| Compound | Symmetry | Functional | Result |
|---|---|---|---|
| intermetallic Ti2PtNiSn2 | No. 160 | MACE-MPA-0 (machine-learned potential) | G_Hill 53.31 GPa; VRH-averaged elastic modulus E 140.7 GPa; c11 203.0 GPa; c12 97.14 GPa; c13 92.45 GPa; c33 201.1 GPa |
| Zr2NbO6 | P-3m1 | LAK | density of electronic states g(E) within roughly 0.2 eV on either side of the Fermi level 0.669 states/eV per atom |